Within B3LYP-D4/C-PCM, the transition state in the aqueous oxidation of the Ge-Si bond of GeH(SiH3)2-SiH3 (a cluster model of SiGe) by peracetic acid with HF (3 further explicit waters, etchant at 1 mol/L, its parts already together, one-step oxidation; at this point: Ge-O forms, Si-O forms, Ge-Si breaks, O-O breaks and 4 H transfers) is found to have a length of the Ge–Si bond to the leaving group of 2.500 Å, an imaginary frequency (absolute value) of 482 1/cm, a Ge-O distance (forming bond) of 2.667 Å and a forming bond–leaving group bond angle of 42 deg.
Within B3LYP-D4/C-PCM, TS1 for Ge-Si hydrolysis of GeH$_2$(SiH$_3$)-SiH$_3$ (SiGe cluster model) in water (4 further explicit waters, in pure water, direct path with no adduct; at this point: 2 Ge-O bonds form and Ge-Si breaks) (remark: a structure keeps a stray imaginary mode) is found to have a length of the Ge–Si bond to the leaving group of 3.838 Å and an imaginary frequency (absolute value) of 77 1/cm.
Within B3LYP-D4/C-PCM, the second intermediate in the aqueous oxidation of the Ge-Si bond of GeH(OH)2-SiH3 (a cluster model of SiGe) by H2O2 with F⁻ (3 further explicit waters, etchant at 1 mol/L, its parts already together, multistep oxidation; at this point: with the bond broken and nothing in its place) is found to have a length of the Ge–Si bond to the leaving group of 5.301 Å.
Within B3LYP-D4/C-PCM, TS2 (Ge–Si hydrolysis assisted by NH$_3$, SiGe model cluster Ge(OH)$_3$-SiH$_3$, aqueous phase) (3 further explicit waters, etchant at 1 mol/L, associative path; at this point: Ge-Si breaks) is found to have a length of the Ge–Si bond to the leaving group of 3.566 Å and an imaginary frequency (absolute value) of 66 1/cm.
the second intermediate in the aqueous oxidation of the Ge-Si bond of Ge(SiH3)F2-SiH3 (a cluster model of SiGe) by HO2⁻ (3 further explicit waters, etchant at 1 mol/L, multistep oxidation; at this point: with the bond whole) was studied in B3LYP-D4/C-PCM, where its length of the Ge–Si bond to the leaving group equals 2.770 Å.